Q: What does DFT-PBEsol give for gallium at the copper position (Ga<sub>Cu</sub>) (site 1 of 2) in kesterite Cu<sub>2</sub>ZnGeTe<sub>4</sub> (1 in 10)?
A: The substitution energy is 0.40 eV.

Q: What does DFT-r2SCAN give for F substituting for O in PbO2 (Pnnm) (1 in 16) (remark: doubtful: it includes the strain energy of another functional's geometry)?
A: The substitution energy is -2.24 eV.

Q: What does DFT-PBEsol give for rhenium at the tungsten position (Re<sub>W</sub>) in WAl<sub>5</sub> (P6<sub>3</sub>22, no. 182) (1 in 6)?
A: The substitution energy is -0.26 eV.

Task: estimate the optPBE-vdW result for gallium at the aluminum position (Ga<sub>Al</sub>) in WZnAl<sub>2</sub> (I4/mmm, no. 139) (1 in 18).
Answer: substitution energy 0.38 eV

Q: What does DFT-PBEsol give for gallium at the magnesium position (Ga<sub>Mg</sub>) in BaMgH<sub>4</sub> (Cmcm, no. 63) (1 in 8) (remark: doubtful: this method may have relaxed the cell to another structure than the given one)?
A: The substitution energy is 1.92 eV.

Task: estimate the DFT-r2SCAN result for indium at the niobium position (In<sub>Nb</sub>) in Nb<sub>3</sub>Te<sub>4</sub> (P6<sub>3</sub>/m, no. 176) (1 in 18) (remark: doubtful).
Answer: substitution energy 1.93 eV

Task: estimate the optB88-vdW result for indium at the aluminum position (In<sub>Al</sub>) (5-fold site) in CaPt<sub>4</sub>Al<sub>6</sub> (P-6m2, no. 187) (1 in 18) (remark: doubtful: it includes the strain energy of another functional's geometry).
Answer: substitution energy 1.40 eV

Q: What does MACE-MPA-0 (machine-learned potential) give for W substituting for Mo in Nb2MoRu (Fm-3m) (1 in 8)?
A: The substitution energy is 0.34 eV.

Q: What does DFT-HSE06 give for lanthanum at the yttrium position (La<sub>Y</sub>) in YFeC (P4<sub>2</sub>/mmc, no. 131) (1 in 8) (remark: doubtful)?
A: The substitution energy is 0.65 eV.

Q: What does DFT-PBEsol give for copper at the palladium position (Cu<sub>Pd</sub>) (5-fold site) in La<sub>2</sub>Pd<sub>3</sub>InSi<sub>4</sub> (P-4m2, no. 115) (1 in 12)?
A: The substitution energy is 1.08 eV.

Task: estimate the AM05 result for nickel at the cobalt position (Ni<sub>Co</sub>) in SrCo<sub>2</sub>C<sub>2</sub> (I4/mmm, no. 139) (1 in 10) (remark: doubtful: it includes the strain energy of another functional's geometry).
Answer: substitution energy 0.65 eV

Q: What does mBEEF give for antimony at the selenium position (Sb<sub>Se</sub>) (next to 3 Cd and 1 Mg) in ordered Mg<sub>0.125</sub>Cd<sub>0.75</sub>Zn<sub>0.125</sub>Se (I-4m2, no. 119) (1 in 16) (remark: doubtful: it includes the strain energy of another functional's geometry)?
A: The substitution energy is 2.58 eV.